Simulation summary

r2SCAN meta-GGA run on Li3 S1 Se3 Ta1 [#160] finished: density = 3.255 g/cm3, average nearest-neighbor distance ⟨dNN⟩ = 2.401 Å, lattice constant a = 8.671 Å, c-axis lattice parameter = 11.06 Å, mean Li-site bond distance (CN = 4) = 2.603 Å
r2SCAN meta-GGA run on CaAu2Se2 [P-3m1] finished: density = 8.041 g/cm3, average nearest-neighbor distance ⟨dNN⟩ = 2.673 Å, lattice constant a = 4.416 Å, c-axis lattice parameter = 7.237 Å, mean Au-site bond distance (CN = 7) = 2.968 Å
r2SCAN meta-GGA run on Ba1 O10 Si2 Sr5 [#42] finished: density = 4.954 g/cm3, average nearest-neighbor distance ⟨dNN⟩ = 2.045 Å, lattice constant a = 9.825 Å, unit cell dimension b = 10.85 Å, c-axis lattice parameter = 9.956 Å, average nearest-neighbor distance around Ba (CN = 8) = 2.746 Å
GGA-PBEsol run on Cu2 Ge1 Mg1 Te4 [#121] finished: density = 5.465 g/cm3, average nearest-neighbor distance ⟨dNN⟩ = 2.589 Å, lattice constant a = 6.137 Å, c-axis lattice parameter = 11.85 Å, mean Ge-site bond distance (CN = 4) = 2.635 Å